Computed values

[LC-ωPBE] threefold-coordinated Ge atom with three Ge neighbors close to the interface of Ge(001) with nitrided GeO2, 0.9 Å into the Ge from interface 1, total charge 0, reaction: Ge• + H2 → Ge-H + H (remark: one path at one site in one model; the released atom ends up bonded, not free; not checked against measurements): energy of the initial state relative to the neutral dangling bond alone and H2 in the gas = 0.27 eV, energy of the transition state relative to the neutral dangling bond alone and H2 in the gas = 1.64 eV, reaction energy from separated reactants to separated products = 1.23 eV
[PBEsol on r2SCAN+rVV10 geometries] unsupported w-GaN(0001) film (P6_3mc, 4 cation layers), bare, faces named by its polarization as cut (remark: not checked against measurements; the film left that phase as it relaxed, and what it became depends on the search): excess energy per surface area (mean of both faces, relative to the crystal) = 2.289 J/m², energy relative to the bulk wurtzite (P63mc) phase = 627.5 meV per cation, vacuum level at the polarization's positive face minus that at its negative face = 0.01 eV